Zr4AsP3Te2Se2 (space group P1) by r²SCAN -> average distance d_avg from P to the 6 nearest atoms 2.717 angstrom
Ta₃Nb₃As₃Sb₂P (space group C2, No. 5) by r²SCAN -> average distance d_avg from P to the 6 nearest atoms 2.620 angstrom, average distance d_avg from Sb to the 6 nearest atoms 2.743 angstrom
Y₆AsPSe₄ (space group C2/m, No. 12) by r²SCAN -> average distance d_avg from P to the 6 nearest atoms 2.785 angstrom, average distance d_avg from As to the 6 nearest atoms 2.845 angstrom